DFT results

compound & space group & functional & remark & top zone-centre optical mode [cm-1] \\
\hline
NiNb$_{2}$S$_{4}$Se$_{2}$ & C2/m, No. 12 & rVV10 & without LO-TO splitting & 370 \\
Hf5NbFe4 & P4/mmm & PET-OMat-S (machine-learned potential) & without LO-TO splitting & 237 \\
CoPt$_{2}$Cu$_{4}$ & Immm, No. 71 & EAM (force field) & without LO-TO splitting & 276 \\
Ba$_{6}$PtS$_{5}$ & C2/m, No. 12 & PET-OMAD-S (machine-learned potential) & without LO-TO splitting & 206 \\
TaSi$_{2}$C$_{3}$ & Cmc2$_{1}$, No. 36 & DFT (PBEsol) & without LO-TO splitting & 831 \\
Y2Ga2Se & R-3m & DFT (PBEsol) & without LO-TO splitting & 271 \\
La$_{2}$IrPd & Amm2, No. 38 & PET-MAD-S 1.6 (machine-learned potential) & without LO-TO splitting & 129 \\
CsSnSb & C2/m, No. 12 & PET-MAD-S 1.6 (machine-learned potential) & without LO-TO splitting & 155 \\
Y$_{2}$NiIn & P4/mmm, No. 123 & MACE-MPA-0 (machine-learned potential) & without LO-TO splitting & 145 \\
SrGaP & Pnma, No. 62 & DFT (PBEsol) & without LO-TO splitting & 301 \\
V2GaC & R-3m & PET-MAD-S 1.6 (machine-learned potential) & without LO-TO splitting & 699 \\
ZrTa$_{2}$SiC$_{4}$ & P3m1, No. 156 & DFT (PBEsol) & without LO-TO splitting & 701 \\
Cs2TlMnCl6 & Fm-3m & DFT (PBEsol) & without LO-TO splitting & 252 \\
YScMn2CSi2 & Cm & DFT (PBEsol) & without LO-TO splitting & 793 \\
HfAuN & R-3m, No. 166 & SevenNet-l3i5 (machine-learned potential) & without LO-TO splitting & 518 \\
Ti$_{3}$IrCo$_{2}$ & P4/mmm, No. 123 & MACE-MPA-0 (machine-learned potential) & doubtful: it relaxed to a cell whose proportions differ from the given one's by over 8%; without LO-TO splitting & 275 \\